Calculations on the (110) surface of TiPt2Cu (space group P4/mmm) (9.1 Å film) with TM (remark: doubtful: it includes the strain energy of another functional's geometry) yield an E_surf of 1.84 J m-2. Calculations on the point defect N_O (next to 1 Ir and 1 W) in IrWO₅ (space group Pm) (1 out of 20) with optB88-vdW yield a density of electronic states g(E) within roughly 0.4 eV on either side of the Fermi level of 0.255 states/eV per atom. Calculations on Bi substituting for Sb in Ni2Sn2Sb (space group P-1) (1 in 6) with HISS yield a density of electronic states g(E) within roughly 0.4 eV on either side of the Fermi level of 0.304 states/eV per atom. Calculations on the neutral point defect Liᵢ in CdZn₇S₆Se₂ (space group P3m1) (48-site supercell, all Δμ = 0 relative to the elemental phases) with DFT (r2SCAN) yield a defect formation energy of 0.95 eV. With hybrid DFT (HSE06), we obtain for Sn substituting for Sb (site 1 of 2) in In3GaSb4 (space group C2) (1 in 12) (remark: doubtful: it includes the strain energy of another functional's geometry) an energy of substitution of 0.21 eV. Calculations on the point defect Na_Ca (site 1 of 3) in SrCa₅O₆ (space group C2/m) (1 out of 15) with DD-RSH-CAM (remark: doubtful) yield a total magnetic moment per cell of 1 μB. With PET-OMAD-S+D3(BJ) (machine-learned potential), we obtain for MgLiCuSiSTe₃ (space group P1) an enthalpy of formation of -0.50 eV atom⁻¹. Calculations on Cs₂CaI₂Cl₂ (space group I4/mmm) with DFT (PBEsol) (remark: doubtful: the cell and its end members may not have kept one structure) yield a formation energy referenced to the I4/mmm phases of Cs₂CaI₄ and Cs₂CaCl₄ of 66.13 meV atom⁻¹. Calculations on the point defect Cs_Ba (10-fold site) in Ba₄OBr₆ (space group P6₃mc) (1 out of 16) with DFT (PBEsol) yield a total magnetic moment per cell of 1 μB and a maximum spin magnetic moment on a single atom of 0.268 μB. Calculations on Au₈Al(100) (space group C2/m) (8.8 Å thick film) with DFT (PBEsol) yield an average nearest-neighbor distance ⟨dNN⟩ of 2.735 angstrom, a distance between the top and bottom atomic planes of the slab of 7.144 angstrom and a shortest interatomic distance of 2.664 angstrom. Calculations on WRu4Al3 (space group I4/mmm) with MACE-MPA-0 (machine-learned potential) yield a volume per atom of 14.0 Å3/atom. Calculations on Ga₂Al₂As₃Bi (space group Cm) with GFN1-xTB (tight binding) yield a volume per atom of 26.3 Å3/atom. Calculations on the (11-20) surface of Mg2CdZnTe4 (space group R3m) (9.0 Å film) with optB88-vdW yield an electron affinity (EA) of 3.55 eV. Calculations on Cu substituting for Pt in ZrPtIn5 (space group P4/mmm) (1 in 4) with r2SCAN+rVV10 (remark: doubtful) yield an energy of substitution of 1.74 eV. Calculations on Y₂Fe₃RuAs₂P₂ (space group C2) with hybrid DFT (HSE06) yield a calculated energy gap of 0.00 eV. With DFT (PBEsol), we obtain for the (010) surface of PbSnSSe (space group Cm) (18.8 Å film) an electron affinity (EA) of 3.92 eV. With DFT (PBEsol), we obtain for Sc₈Hf₂Zr(110) (space group P1̄) (8.6 Å thick film) a work function φ of 3.15 eV. With hybrid DFT (HSE06), we obtain for the point defect Nb_Sc in Sc₄RuIr₃ (space group I4/mmm) (1 out of 16) a density of electronic states g(E) within roughly 0.4 eV on either side of the Fermi level of 0.159 states/eV per atom. With PET-OMAD-S (machine-learned potential), we obtain for Cd₃SSeTe (space group P6₃mc) a Hill shear modulus of 12.62 GPa, a modulus of elasticity (Hill average) of 34.83 GPa, a single-crystal elastic constant C11 of 68.99 GPa, a single-crystal elastic constant C12 of 44.56 GPa, a single-crystal elastic constant C13 of 30.69 GPa and a single-crystal elastic constant C33 of 87.54 GPa. Calculations on the point defect Cr_Mo (next to 2 Mo and 6 V) in V₃Mo₄ (space group R3̄) (1 out of 16) with DFT (LDA) (remark: doubtful: it includes the strain energy of another functional's geometry) yield an energy of substitution of 0.31 eV. Calculations on the neutral point defect V_Si (next to 1 C) in SnSi₃C (space group C2/m) (30-site supercell, all Δμ = 0 relative to the elemental phases) with BLYP (remark: doubtful: it includes the strain energy of another functional's geometry) yield a defect formation energy of -2.49 eV. Calculations on P substituting for Te in Sc2Pd9Te (space group P4/mmm) (1 in 4) with DFT (r2SCAN) yield a cell parameter a of 3.957 angstrom, a lattice parameter c of 12.21 angstrom, an average distance from the impurity site to the 12 nearest atoms of 2.819 angstrom and a ΔV/V (per-atom volumes) of -0.504 %. Calculations on the neutral point defect V_Ge in Nb₂Ge (space group I4/mcm) (Nb-rich limit, 24-atom supercell) with DFT (r2SCAN) yield a defect formation energy of 1.54 eV. Calculations on the (11-20) surface of Co2NiCu3 (space group P3m1) (7.4 Å film) with DFT (r2SCAN) yield a density of electronic states g(E) within roughly 0.2 eV on either side of the Fermi level of 0.598 states/eV per atom, a spin polarization around the Fermi energy of -44.94 % and a maximum spin magnetic moment on a single atom of 2.132 μB. Calculations on the (100) surface of Ag3AsS4 (space group Pmn21) (7.7 Å film) with BLYP+D3 (remark: doubtful: it includes the strain energy of another functional's geometry) yield an E_surf of 0.66 J m-2. With r2SCAN+rVV10, we obtain for the neutral point defect V_Ba (site 1 of 2) in BaWN₃ (space group P1) (supercell of 30 atoms) (remark: doubtful: the run may have ended in a false, metastable or unconverged electronic or spin state) a total magnetic moment per cell of 2 μB. With DFT (r2SCAN), we obtain for the point defect Al_Pt in Hf₄PtPd (space group P4/mmm) (1 out of 4) an energy of substitution of 1.87 eV. Calculations on α-Ti (space group P63/mmc) with HISS yield a density of electronic states g(E) within roughly 0.4 eV on either side of the Fermi level of 0.617 states/eV per atom. With DFT (PBEsol), we obtain for the point defect Al_Ge (site 2 of 2) in Y₈Ge₅S (space group I4̄) (1 out of 10) a density of electronic states g(E) within roughly 0.4 eV on either side of the Fermi level of 0.652 states/eV per atom. Calculations on Ca₃Co₄Ga₂(110) (space group C2/m) (7.6 Å thick film) with DFT (PBEsol) yield an E_surf of 1.37 J m-2. Calculations on Zn substituting for Mg (next to 4 Ag and 4 Mg) in Mg2LaAg (space group F-43m) (1 in 16) with HISS yield a density of electronic states g(E) within roughly 0.4 eV on either side of the Fermi level of 0.502 states/eV per atom. With DFT (PBEsol), we obtain for Zn₁₂Sb₅As₃O₂₄ (space group P1) an orientationally averaged electronic relative permittivity εr,∞ of 3.820 and a directionally averaged long-wavelength refractive index of 1.955.